Computed values

At the r2SCAN-D4/SMD//B3LYP-D4 level, the aqueous oxidation of the Ge-H bond of GeH2(GeH3)-H (a germanium cluster model) by H2O2 with NH3 (one-step oxidation mechanism, with 3 additional explicit waters, etchant as a preformed complex at 1 M) (remark: this method missed its lab check; B3LYP-D4 and ωB97M-V disagree, so the saddle may be misplaced; ωB97M-V's barriers for Ge and SiGe are far above those from measured etch rates) shows a Gibbs free energy barrier at 25 °C (largest rise from the reactants or any preceding minimum) of 96.2 kJ mol⁻¹ and a log10 of the per-bond transition state theory rate in s⁻¹ at 25 °C with 1 M preformed etchant complex of -4.1. According to r2SCAN with a full core hole, a hydroxyl's O at interstitial H (charge +1) in amorphous InGaZnO4 (cooled at 3 K/ps) (remark: such values missed their lab check; a learned potential made the glass; some sites include a lasting rearrangement of the glass) has a centre of gravity of the oxygen K-edge X-ray absorption from 528 to 548 eV, with 1 eV broadening and the energy scale set by the measured ZnO peak, largest of 33 site values of 540.03 eV, an O K-edge NEXAFS centroid variability between sites (1 SD, n = 33) of 0.27 eV, an E_centroid (O K-edge XAS, 528–548 eV, 1 eV broadening, calibrated to expt. ZnO peak, avg. of the 3 sites bonded to 2 In) of 539.26 eV, an O K-edge XAS centroid (528–548 eV, 1 eV broadening, calibrated to the measured ZnO peak), averaged over the 5 sites bonded to 2 In and 1 Zn of 539.18 eV, an O K-edge XAS centroid (528–548 eV, 1 eV broadening, calibrated to the measured ZnO peak), averaged over the 4 sites bonded to 1 In and 1 Ga of 539.61 eV and a 3-site mean of the normalised first moment M_1/M_0 of the O K-edge XAS for absorbers bonded to 1 In, 1 Ga and 1 Zn (528–548 eV integration window, 1 eV broadening, calibrated against the measured ZnO peak) of 539.31 eV. At the r2SCAN+rVV10 level, the short-circuited CoSi2/o-Hf0.5Zr0.5O2/CoSi2 heterostructure (polar Pca2_1 phase, Si-terminated electrodes, all layers (001)-oriented) (8 cation planes thick, ordered alloy, fluorite-type CoSi2 strained to fit the film, abrupt single-domain model, polarization counted from cubic fluorite, with 1 O added for each outermost cation at its top interface, polarized away from the top interface) (remark: not checked against measurements) shows a mean bulk cation–anion polar displacement along the out-of-plane direction of 0.29 Å. At the DFT (r2SCAN) level, diffusion of As along the Σ11 (113)[1-10] symmetric tilt GB in fcc Ir (remark: this method missed its lab check) shows an E_m(As_Ir–V_Ir) along [1-10] of 1.90 eV. At the r2SCAN+rVV10 level, a 2D SiGeSeTe sheet with the SnS prototype structure, Si and Se on the upper face and Ge and Te on the lower face (uniform polarization reversal, lattice kept fixed, s = all-atom arc length along the path) (remark: not checked against measurements; the gap closes away from the polar form, so it's sensitive to the k-mesh) shows an energy at s = 0.19 Å relative to the initial state of 75.0 meV per 4-atom cell, an energy at s = 0.43 Å relative to the initial state of 257.2 meV per 4-atom cell, an energy at s = 0.61 Å relative to the initial state of 326.3 meV per 4-atom cell, an energy at s = 0.83 Å relative to the initial state of 451.0 meV per 4-atom cell, an energy at s = 1.04 Å relative to the initial state of 513.9 meV per 4-atom cell and an energy at s = 1.24 Å relative to the initial state of 420.7 meV per 4-atom cell. At the DFT (PBEsol) level, barium-doped HfO2, monoclinic P21/c polymorph, 6.25% cation-site substitution, 3.12% of O sites vacant as compensation (ε_xx = ε_yy = -2% referred to the polar phase's (111) plane, this phase's own lowest-energy orientation, one SQS realization, Hf30Ba2O62) (remark: not checked against measurements; the monoclinic phase is strongly distorted) shows a calculated band gap (counting any defect levels) of 3.87 eV. At the r2SCAN ΔSCF on HSE06 geometries level, an Al atom (bonded to 2 O at 1.78 to 1.82 Å, 1 F at 1.88 Å and 1 As at 2.45 Å; bonded to the added F; 1.1 Å into the amorphous Al2O3 from the interface) at an O vacancy with added F (charge +1; 0.9 Å into the amorphous Al2O3 from the interface) in a stack of As-terminated In0.5Ga0.5As(001)/Al2O3 heterostructure (remark: atoms' shifts narrowly missed their lab check; one small model of the interface; the alloy is an ordered stand-in; the frozen core made Al's shifts 12% off in test molecules) shows an Al 2p XPS peak shift toward higher binding energy from the average position inside the amorphous Al2O3 before the defect is introduced of 0.29 eV. According to DD-PBE0 on HSE06 geometries, the complex formed by a F substitutional on O and a Mg substitutional on Hf in ordered Hf0.5Zr0.5O2 (space group Pc, no. 7) (polar orthorhombic phase, Hf and Zr in alternate (001) planes, charge 0, spin 1/2, on the O site with 1 Hf and 2 Zr at a mean 2.11 Å, about C1 symmetry, nucleus: O with 1 Hf at 2.00 Å, 1 Zr at 2.10 Å and 1 Mg at 2.16 Å, 2.63 Å from the atom with the most spin) (remark: this charge is never the stable one) has an isotropic ¹⁷O hyperfine constant A_iso of -9.94 MHz, an anisotropic ¹⁷O hyperfine coupling constant b (A∥ = a + 2b) of -9.62 MHz, a ¹⁷O quadrupole coupling constant of -1.06 MHz and a N↑ − N↓ in the atom's Voronoi cell of 0.055 electrons. At the harmonic transition-state theory on r2SCAN+rVV10//rev-vdW-DF2 level, the reaction Ni(CH2CHCH2)(Cp)* → Ni(cyclo[CCHCHCHCH])(CH2CHCH2)* + H* on Ni-terminated δ-Ni2Si(100) (axes b < a < c) precovered with 7.6 H per nm² (1.05 nm² cell) (remark: the same calculation in rev-vdW-DF2 missed its lab check on clean surfaces' barriers; the layer rearranges into a higher form than its reference, and a lower one may exist; DFT didn't follow the whole path; may be too fast, as any rise to the separated fragments isn't counted) shows a common logarithm of the reaction probability per surface collision from the gas phase at 300 °C, layer blocking not included of 0.0. According to transition-state theory with Eckart tunneling on r2SCAN-D4//ωB97X-D3(BJ), the gas-phase protolysis Sn(OH)2Cl2 + H2O → Sn(OH)3Cl + HCl (remark: the same calculation in ωB97M-V missed its lab check on rates) has a log₁₀[k_∞(100 °C)/(cm³ molec⁻¹ s⁻¹)] of -18.0, a log₁₀[k_∞(200 °C)/(cm³ molec⁻¹ s⁻¹)] of -17.1, a log₁₀[k_∞(300 °C)/(cm³ molec⁻¹ s⁻¹)] of -16.6 and a log₁₀[k_∞(400 °C)/(cm³ molec⁻¹ s⁻¹)] of -16.1. According to r2SCAN+rVV10//rev-vdW-DF2, the reaction of adsorbed Al(CH3)3 with adsorbed WOF4 to form adsorbed Al(CH3)3F and WOF3 on W(110) (remark: this method puts whole depositions too far uphill; a pose with a barely broken bond is lower) has a reaction energy relative to isolated adsorbed species, without coadsorbate interactions of -0.54 eV. According to RPBE//rev-vdW-DF2, formation of cyclo[CCCCHCH]* and H* from cyclo[CCCHCHCH]* on the Ti5Si3(0001) facet with Si/Ti termination (remark: the program warned about an electronic state) has an activation barrier relative to the adsorbed reactant of 1.44 eV. According to LAK on r2SCAN geometries, an H atom (of a hydroxyl; nearest O at 0.991 and 1.75 Å; its O has In at 2.16 Å (which has 6 O), In at 2.27 Å (6 O), In at 2.32 Å (6 O)) at interstitial H (charge -1; as a hydroxyl; nearest metals In at 2.5 Å, In at 2.7 Å, In at 2.7 Å, In at 2.7 Å and In at 2.8 Å) in amorphous In-Ga oxide (In:Ga = 2:1) (remark: such values missed their lab check, which had only other elements; a learned potential made the glass; metals trap two of the electrons, and in HSE06 such forms are almost never as stable as charge +1; includes a lasting rearrangement of the glass) has a ²H NMR quadrupolar coupling parameter C_Q of 0.210 MHz and a η_Q of 0.07. At the LAK ΔSCF on r2SCAN geometries level, a metal with a share of the trapped electrons at interstitial H (charge -1; with two electrons trapped on metals) in a-InGaZnO (In:Ga:Zn = 1:4:1) (remark: not checked against measurements; a learned potential made the glass; some sites may ionize in a larger cell; some sites include a lasting rearrangement of the glass; most sites are probably less stable than at charge +1) shows a 1σ spread of the Zn 2p core-level binding-energy shift over 6 sites where that atom is Zn of 0.23 eV. According to HSE06 on r2SCAN geometries, an O atom (bonded to 2 Ga and 1 Zn; 3.29 Å from the defect) at interstitial H (charge -1; as H on metal; nearest metals Ga at 1.6 Å, Ga at 2.0 Å, Ga at 2.9 Å, In at 3.0 Å and Zn at 3.3 Å) in amorphous In-Ga-Zn oxide (In:Ga:Zn = 1:3:6) (remark: such values missed their lab check; a learned potential made the glass; usually not the lowest form at this charge) has a ¹⁷O C_Q of 5.74 MHz. According to CCSD(T)//ωB97X-D3(BJ), the gas-phase dissociative ionization e⁻ + CHF2CF2CHF2 → CHF2CF2 + CHF2⁺ + 2 e⁻ (parent molecule: 1,1,2,2,3,3-hexafluoropropane) has a thermodynamic threshold (T = 0 K) of 12.68 eV.